OH-terminated α-cristobalite SiO₂(101) with 4.9 single Si-OH groups per nm², band of the O-H stretch of OH bonded to Si (one mode per cell) at the reacting site after the step O-H* + HfCp2Cl2 → O-Hf(C5H5)2Cl* + HCl, 1.6 nm² cell by rev-vdW-DF2 (remark: not checked against measurements; the product may have lower forms) → infrared intensity per cell for polarization perpendicular to the surface 6.1 km/mol
amorphous GeS2, reaction S-S + H2O → S-OH + H-S of one molecule with one S-S bond, at one 2.06 Å bond picked as typical, with the attacked S bonded to 1 S and 1 Ge, and the leaving S to 1 S and 1 Ge at an angle of 102° to the bond by transition-state theory on r2SCAN+rVV10 (remark: not checked against measurements; a learned potential made the glass; the highest of 2 saddles; no tunnelling or back reaction) → log10 of the frequency factor in s⁻¹ at 900 °C, zero-point term included 12.5